Formula  Space group  Case  Method  Lowest optical-branch frequency at the BZ center (negative for an imaginary mode) [cm-1]
CuPt-ordered Ga₀.₅Al₀.₅As  -  +1.5% [11̄00] uniaxial strain  PET-OMat-S (machine-learned potential)  64.42
InTiLa₂O₆  P4/mmm, No. 123  -  MACE-MPA-0 (machine-learned potential)  -158.0
CsAu3O2  P-3m1  on the lattice of CsAg3O2  PBE  16.07
ordered Mg₀.₅Zn₀.₅Se  R3̄m, No. 166  -2% [0001] uniaxial strain  PBEsol  74.66
Hf2Zr2C3As  R-3m  -  PET-MAD-S 1.6 (machine-learned potential)  79.55
Si2GeSn  P-4m2  +1% biaxial strain in the (110) plane, other dimensions held  PBEsol  73.64
Sn₂Mg₃O₅  I4/mmm, No. 139  -  PBE  -39.19
ordered BaZr₀.₅Ti₀.₅O₃  P4mm, No. 99  -  PBEsol  86.71